Simulation summary

| compound | case | theory | remark | result |
|---|---|---|---|---|
| NH2/H-terminated AlN(10-10) (one NH2 on each top-layer Al, one H on each top-layer N) | N atom (in C9H17N2Zr; bonded to 2 C and Zr; accepting an H bond from N; one of 2 alike) of the adsorbed product of the step N-H* + ZrCp(NMe2)3 → N-Zr(C5H5)(NMe2)2* + HNMe2, coverage 1.08 per nm² | r2SCAN ΔSCF on r2SCAN+rVV10 geometries | not checked against measurements; the product may have lower forms | shift in N 1s binding energy from N bonded to 2 C and Zr in gas-phase ZrCp(NMe2)3 (mean over 3 atoms) -1.51 eV; initial-state part of the N 1s shift (relative to N bonded to 2 C and Zr in gaseous ZrCp(NMe2)3, a mean over 3 such atoms) -0.65 eV; final-state (screening) part of the N 1s shift (relative to N bonded to 2 C and Zr in gaseous ZrCp(NMe2)3, a mean over 3 such atoms) -0.86 eV |
| GaN(10-10) terminated by one NH2 per top Ga and one H per top N, loaded with 6.1 HF/nm² | removal of one surface atom as GaF3(g), 0.99 nm² cell | RPBE//r2SCAN+rVV10 | not checked against measurements; an upper bound | ΔE_rem (minimum over sites found, any ligands supplied by the surface) 2.81 eV |